Simulation summary

According to transition-state theory on RPBE//r2SCAN+rVV10, the reaction H* + H* → H2(g) (recombinative desorption) at neighbouring atoms of two dimers in one row (Si-H and Si-H) on (001)-(2×1) surface of Si, clean away from the reaction site (2.36 nm² cell) (remark: r2SCAN+rVV10 missed its lab check on barriers; a bare dimer is flat rather than buckled in some state; the reference surface relaxed to a lower form) has a log10 of the rate constant of crossing the barrier in s⁻¹ (400 °C) of -1.1, a log10 of the rate constant of crossing the barrier in s⁻¹ (600 °C) of 2.4, a log10 of the rate constant of crossing the barrier in s⁻¹ (800 °C) of 4.6 and a log10 of the rate constant of crossing the barrier in s⁻¹ (1000 °C) of 6.1.